r²SCAN, for the best-conducting or the mean polarisation predicts that KCdTl (Imma) has a lowest plasmon excitation energy (polarization-averaged or polarized along the best-conducting direction) of 8.50 eV.